amorphous gallium tin zinc oxide (Ga:Sn:Zn = 1:2:4 in atomic ratio) with interstitial hydrogen, charge -1, with H bonded to Sn at 1.72 Å, and 2.31 Å from the nearest O by r²SCAN (remark: a learned potential made the glass; this method's wavenumbers just missed their lab check) → wavenumber of the stiffest harmonic H mode 1847 cm^-1, net Bader charge of H -0.34 e
a-In-Mg-O (In:Mg = 5:1) containing an H_i defect, charge -1, with H bonded to In at 1.86 Å, In at 1.99 Å, and 2.35 Å from the nearest O by r²SCAN (remark: a learned potential made the glass; this method's wavenumbers just missed their lab check) → wavenumber of the stiffest harmonic H mode 1424 cm^-1, net Bader charge of H -0.46 e
a-In-Hf-O (In:Hf = 5:1) containing an H_i defect, charge -1, with H bonded to In at 2.01 Å, In at 2.03 Å, and 2.41 Å from the nearest O by r²SCAN (remark: a learned potential made the glass; this method's wavenumbers just missed their lab check) → wavenumber of the stiffest harmonic H mode 1174 cm^-1, net Bader charge of H -0.52 e
interstitial H in amorphous In-Sn-Zn oxide (In:Sn:Zn = 3:1:2), charge -1, with H bonded to Sn at 1.80 Å, Zn at 2.00 Å, and 2.46 Å from the nearest O by r²SCAN (remark: a learned potential made the glass; this method's wavenumbers just missed their lab check) → wavenumber of the stiffest harmonic H mode 1580 cm^-1, net Bader charge of H -0.44 e
amorphous indium aluminum zinc oxide (In:Al:Zn = 3:1:2 in atomic ratio) with interstitial hydrogen, charge -1, with H bonded to In at 1.74 Å, and 2.59 Å from the nearest O by r²SCAN (remark: a learned potential made the glass; this method's wavenumbers just missed their lab check) → wavenumber of the stiffest harmonic H mode 1739 cm^-1, net Bader charge of H -0.34 e
amorphous indium gallium magnesium oxide (In:Ga:Mg = 1:1:1 in atomic ratio) with interstitial hydrogen, charge -1, with H bonded to Ga at 1.63 Å, Mg at 2.09 Å, Mg at 2.12 Å, Mg at 2.20 Å, and 2.37 Å from the nearest O by r²SCAN (remark: a learned potential made the glass; this method's wavenumbers just missed their lab check) → wavenumber of the stiffest harmonic H mode 1636 cm^-1, net Bader charge of H -0.59 e
substitutional H on an O site in amorphous tin zinc oxide (Sn/Zn = 1/2), charge -1, with H bonded to Zn at 1.75 Å, Sn at 2.00 Å, and 2.39 Å from the nearest O by r²SCAN (remark: a learned potential made the glass; this method's wavenumbers just missed their lab check) → wavenumber of the stiffest harmonic H mode 1235 cm^-1, net Bader charge of H -0.51 e
H interstitial defect in amorphous SnO2, charge -1, with H bonded to Sn at 1.71 Å, and 2.34 Å from the nearest O by r²SCAN (remark: a learned potential made the glass; this method's wavenumbers just missed their lab check) → wavenumber of the stiffest harmonic H mode 1924 cm^-1, net Bader charge of H -0.31 e
an O vacancy holding one H in amorphous Sn-Zn oxide (Sn:Zn = 2:1), charge +1, with H bonded to Sn at 1.87 Å, and 2.58 Å from the nearest O by r²SCAN (remark: a learned potential made the glass; this method's wavenumbers just missed their lab check) → wavenumber of the stiffest harmonic H mode 1343 cm^-1, net Bader charge of H -0.51 e
one H substituting for O in amorphous In-Sn-Zn oxide (In:Sn:Zn = 4:1:1), charge +1, with H bonded to Zn at 1.73 Å, Zn at 1.86 Å, In at 1.88 Å, and 2.62 Å from the nearest O by r²SCAN (remark: a learned potential made the glass; this method's wavenumbers just missed their lab check) → wavenumber of the stiffest harmonic H mode 1440 cm^-1, net Bader charge of H -0.44 e
interstitial H in amorphous In-La oxide (In:La = 5:1), charge -1, with H bonded to In at 1.80 Å, In at 2.17 Å, and 2.57 Å from the nearest O by r²SCAN (remark: a learned potential made the glass; this method's wavenumbers just missed their lab check) → wavenumber of the stiffest harmonic H mode 1492 cm^-1, net Bader charge of H -0.41 e
one H substituting for O in amorphous Al-Sn-Zn oxide (Al:Sn:Zn = 1:2:4), charge -1, with H bonded to Zn at 1.68 Å, Zn at 1.71 Å, and 2.73 Å from the nearest O by r²SCAN (remark: a learned potential made the glass; this method's wavenumbers just missed their lab check) → wavenumber of the stiffest harmonic H mode 1562 cm^-1, net Bader charge of H -0.45 e